Computed values

Formula	Symmetry	System	Theory	Formation energy [eV per atom]	experiment
orthorhombic CoFe$_2$As$_3$	#36	-	r2SCAN	-0.1	-
monoclinic Zr$_2$SrN$_2$Br$_4$	#11	-	r2SCAN+rVV10	-2.0	-
orthorhombic PbS	#63	-	PBE	-0.5	PbS (Fm-3m): formation enthalpy -100 kJ/mol (298 K)
tetragonal Os$_4$BaB$_4$	#86	-	r2SCAN	-0.2	-
monoclinic TiS$_3$	#11	-	PBE	-1.0	-
orthorhombic HfGeTe$_4$	#36	-	r2SCAN+D4	-0.5	-
tetragonal NiCo$_3$Mn$_2$Si$_2$	#129	-	r2SCAN	-0.5	-
orthorhombic InNiCsF$_6$	#74	-	r2SCAN+U	-2.7	-
orthorhombic PtRb$_2$As$_2$	#63	-	r2SCAN+rVV10	-0.6	-
tetragonal W$_2$EuSi$_2$C	#123	-	r2SCAN	-0.3	-
triclinic Fe$_2$LaSi$_2$O$_8$	#1	-	r2SCAN+U	-2.7	-
orthorhombic LiBO$_2$	#36	-	r2SCAN	-2.5	LiBO2 (P21/c): formation enthalpy -1032.2 kJ/mol (298.15 K)
cubic PtPdTmEr	#216	-	PBE	-1.1	-
orthorhombic PtCe	#63	-	PBE	-1.1	formation enthalpy -207.6 kJ/mol (298 K, high temperature calorimetry)
hexagonal Al$_2$Ca	#191	-	r2SCAN	-0.3	Al2Ca (Fd-3m): formation enthalpy -0.346 eV/atom
triclinic VCu$_2$NaSe$_4$	#1	-	r2SCAN+rVV10	-0.7	-
AlCmO3	R-3c	-	r2SCAN	-3.5	-
cubic FeSi	#216	spin-restricted	r2SCAN	1.1	FeSi (P213): formation enthalpy -78.9 kJ/mol (298 K)
ClO2F3	Imm2	-	r2SCAN+rVV10	-0.3	-
hexagonal AlTa$_4$C$_3$	#194	-	PBE	-0.6	-
orthorhombic GaMnSr$_2$O$_5$	#31	-	r2SCAN	-2.5	-
tetragonal Ta$_2$TlCsO$_6$	#99	-	PBEsol	-2.4	-
low-temperature NiMg$_2$H$_4$	-	-	r2SCAN	-0.3	-
Ba2Al2ThO7	C2/c	-	r2SCAN	-3.4	-
orthorhombic V$_2$TaB$_4$	#71	-	r2SCAN	-0.9	-
tetragonal Ca$_3$BN$_3$	#123	-	r2SCAN	-1.3	-
VCrBe4	P-3m1	-	r2SCAN	-0.2	-
hexagonal BiCuCa	#194	-	r2SCAN	-0.6	-
orthorhombic AuMgCsSe$_2$	#66	-	r2SCAN	-1.1	-
hexagonal Ga$_2$Sc$_3$Fe$_3$Se$_{12}$	#173	-	r2SCAN	-1.0	-
cubic HfAg$_3$KSe$_4$	#215	-	HSE06	-0.9	-
hexagonal HfBaBr$_6$	#176	-	r2SCAN+rVV10	-1.9	-